Simulation summary

Crystal; Space group; Case; Theory; Remark; Result
amorphous In-Ga-O with In:Ga = 2:1; -; "In atom (bonded to 5 O; to 6 O without the defect; 2.52 Å from the defect) at an O vacancy holding two H (charge +2; as one H on metal and a hydroxyl; the missing O was bonded to 4 In; nearest metals In at 2.1 Å, In at 2.2 Å, In at 2.5 Å, In at 2.6 Å and Ga at 3.6 Å)"; r²SCAN; "such values missed their lab check, which had only other elements; a learned potential made the glass"; "C_Q (e²qQ/h) of ¹¹⁵In 352 MHz; electric field gradient asymmetry parameter 0.51"
PtAl2; Fm-3m; Na migration by the vacancy mechanism, on Al's site, paired with a vacancy of Al, rich limits set by the pure elements or spontaneous vacancies, ignoring other compounds; RPBE on r²SCAN geometries; "the same calculation in r2SCAN missed its lab check; diffusion in real samples may be far faster"; "diffusion activation energy at the equilibrium vacancy concentration under Pt-rich conditions 1.33 eV; diffusion activation energy at the equilibrium vacancy concentration under Al-rich conditions 2.65 eV"
bare Ir(111); -; band of the Al-Cl stretch of Cl bonded to Al and Ir (one mode per cell) at the reacting site after the step AlCl3 → AlCl2* + Cl*, 1.0 nm² cell; rev-vdW-DF2; the product may have lower forms; mean bond distance of the stretching bonds 2.250 Å
wurtzite beryllium oxide; P63mc; H interstitial (H_i), net spin 0 μB at charge +1 and 1 μB at charge 0, in a metastable form at charge 0; DD-r²SCAN + one-dimensional multiphonon theory with HSE06 coupling; "one charge is never the lowest (negative U); the carrier changes its orbital on the way; from an extrapolated curve; near or past the s-wave limit, so it only shows fast capture; such values missed their lab check badly, and real capture can be far faster"; direct multiphonon electron capture cross-section at 300 K, charge state +1 7.6e-13 cm²
isolated Ag atom dissolved in borosilicate glass (B/Si = 4/15); -; charge +1, mean over cells; r²SCAN; "not checked against measurements; the glass is a bond-switching model"; migration energy barrier to a distance of 10 Å, referenced to the lowest site 0.43 eV
the reaction WBr5* → WBr4* + Br* on Si-terminated tetragonal WSi2(112) precovered with 5.6 I per nm²; -; 1.24 nm² cell; harmonic transition-state theory on r²SCAN+rVV10//rev-vdW-DF2; "the same calculation in rev-vdW-DF2 missed its lab check on clean surfaces' barriers; the layer has a lower arrangement that the search missed; the surface itself rearranges; the layer rearranges into a higher form than its reference, and a lower one may exist; may include a further rebuilding of the surface; any barrier to entering the layer is left out; may be too fast, as any rise to the separated fragments isn't counted"; log10 of the reactive uptake coefficient at 300 °C, excluding site blocking by the layer -2.4
Sb_B next to an adsorbed H atom in freestanding single-layer h-BN; -; -; HSE; "depends on the cell's size; a lower bound, as the guest's own compounds aren't counted; not checked against measurements"; "formation energy when neutral (B-rich, with Sb from solid Sb and H from H2 gas) 5.17 eV; formation energy when neutral (N-rich, with Sb from solid Sb and H from H2 gas) 2.50 eV"
SiOCN (amorphous, 11 at% H, model formula Si40O40N18C10H14); -; reaction Si-N + H2S → Si-SH + H-N of one molecule with one Si-N bond, at one 1.81 Å bond picked as typical, with the attacked Si bonded to 2 O and 2 N, and the leaving N to 3 Si at angles of 106° and 127° to the bond; r²SCAN+rVV10; "not checked against measurements; the glass is a bond-switching model"; pre-reactive complex energy relative to the separated reactants (free molecule and empty glass) -0.40 eV
low-density amorphous structure of InGaZnO4 at 5.53 grams per cubic centimetre; -; "O atom (of a hydroxyl; neighbours Ga at 1.88 Å (which has 4 O), Zn at 2.00 Å (3 O); H at 0.983 Å; 0.98 Å from the defect) at two interstitial H from a split H2 (charge 0; as one H on metal and a hydroxyl; the metals nearest to either H are Zn at 1.7 Å, Zn at 1.7 Å, Zn at 2.3 Å, Ga at 2.4 Å and Ga at 2.6 Å)"; LAK on r²SCAN geometries; "such values missed their lab check; a learned potential made the glass; the sign means little, as η is near 1"; "¹⁷O quadrupole coupling C_Q (eQV_zz/h) -4.60 MHz; electric field gradient asymmetry parameter 0.83"
ferroelectric orthorhombic hafnium oxide; -; Si-Ti pair (Si_Hf–Ti_Hf), charge +1, spin 1/2, about C1 symmetry, nucleus: Ti with 6 O at 1.84 to 2.24 Å, part of the defect, 5.13 Å from the atom with the most spin; r²SCAN on HSE06 geometries; "a lower, rearranged state exists; the electron may be partly the host's own"; atomic spin population (Voronoi partitioning) 0.000 electrons
amorphous Ga-Zn-O with Ga:Zn = 1:5; -; O atom (bonded to 1 Ga and 3 Zn at 1.83 to 2.27 Å), defect-free, quenched sample 6; LAK on r²SCAN geometries; "such values missed their lab check; a learned potential made the glass"; ¹⁷O quadrupole coupling C_Q (eQV_zz/h) -3.67 MHz
amorphous phase of In-Ga-Zn-O with 3:1:1 cation stoichiometry; -; "O atom (neighbours In at 2.14 Å (which has 4 O), In at 2.14 Å (4 O), In at 2.17 Å (6 O), Zn at 2.19 Å (4 O); 1.96 Å from the defect) at an O vacancy holding one H (charge -1; as H on metal; the missing O was bonded to 3 In and 1 Zn; nearest metals In at 2.0 Å, Zn at 2.2 Å, In at 2.3 Å, In at 2.3 Å and Ga at 3.0 Å)"; r²SCAN ΔSCF; "not checked against measurements; a learned potential made the glass; it may ionize in a larger cell; metals trap two of the electrons, and in HSE06 such forms are almost never as stable as charge +1; includes a lasting rearrangement of the glass; without the cell's charged background, about 0.2 eV higher per unit of positive charge"; O 1s binding energy relative to the average for oxygen in the defect-free film -0.31 eV